Crystal & Space group & Case & Method & Average displacement of first-nearest-neighbor atoms away from the defect site [angstrom] & Greatest distance moved by any host atom [angstrom] \\
\hline
ordered W$_{0.125}$Mo$_{0.875}$N & Pmm2 & neutral vacant molybdenum site (site 5 of 5), periodic cell with 32 atoms & r²SCAN & 0.003 & 0.098 \\
LiInO$_{2}$ & P4/nmm & neutral lithium-on-indium antisite defect, +1.5% biaxial strain in the (001) plane of the ordered structure, 32-atom supercell & PBE+D3(BJ) & -0.020 & 0.131 \\
clausthalite (PbSe) & - & neutral lead-on-selenium antisite defect, periodic cell with 32 atoms & r²SCAN & 0.083 & 0.083 \\
ordered Zn$_{0.5}$Cd$_{0.5}$Se & R3m & neutral vacant cadmium site, periodic cell with 28 atoms & PBEsol & -0.292 & 0.357 \\
BaTiO$_{3}$ & Pm & neutral vacant barium site, periodic cell with 30 atoms & PBEsol & 0.040 & 0.097 \\
BaLaAlO$_{4}$ & I4mm & neutral vacant barium site, periodic cell with 35 atoms & PBEsol & 0.072 & 0.116 \\
SnMo3S8 & P-6m2 & neutral S vacancy (site 3 of 4), 36-atom cell & PBE+D3(BJ) & 0.025 & 0.118 \\
BiSb$_{3}$STe$_{5}$ & Cm & neutral vacant tellurium site (site 3 of 5), periodic cell with 30 atoms & PBE+D3(BJ) & -0.232 & 0.254 \\
NbMoTe$_{4}$ & P$\bar{6}$m2 & neutral vacant niobium site, periodic cell with 24 atoms & rVV10 & 0.002 & 0.100 \\
SrCuSb & P63/mmc & neutral Cu vacancy, 24-atom cell & r²SCAN & -0.004 & 0.043 \\
alpha-Al$_{2}$O$_{3}$ & R$\bar{3}$c & neutral vacant oxygen site, periodic cell with 40 atoms & PBE & -0.041 & 0.108 \\
Zr$_{3}$TaC$_{4}$ & R$\bar{3}$m & neutral zirconium-on-tantalum antisite defect, periodic cell with 32 atoms & PBEsol & 0.049 & 0.049 \\